{"compound": "diamond cubic elemental silicon", "system": "Nb interstitial defect, charge 0, spin 1/2, about C3v symmetry, nucleus: Si with 4 Si at 2.31 to 2.35 Å, 4.84 Å from the atom with the most spin", "method": "HSE06 hybrid DFT", "remark": "sensitive to the k-mesh; the isotropic part lacks core polarization", "isotropic hyperfine constant a(²⁹Si) [MHz]": -53.0, "anisotropic ²⁹Si hyperfine constant b (A∥ = a + 2b) [MHz]": -4.72}